Simulation summary

crystal; space group; system; method; result
MgPo; F4̄3m; temperature: 300; Boltzmann equation in r²SCAN; "direction-averaged lattice contribution to the thermal conductivity at 300 K from Boltzmann transport theory at the r2SCAN level 10.44 W/m·K; lattice contribution to the thermal conductivity along the least conducting axis at 300 K, calculated by solving the BTE with the r²SCAN functional 10.44 W/m·K; lattice thermal conductivity anisotropy ratio κ_max/κ_min at 300 K (BTE, r2SCAN) 1.00; mean relative phonon linewidth at 300 K (BTE, r2SCAN) 1.7 %; coherence fraction κC/(κP + κC) at 300 K from r2SCAN BTE calculations 1 %"
FeSi-type OsSi; P2₁3; temperature: 300; Boltzmann equation in r²SCAN+rVV10; direction-averaged lattice contribution to the thermal conductivity at 300 K from Boltzmann transport theory at the r2SCAN level 17.23 W/m·K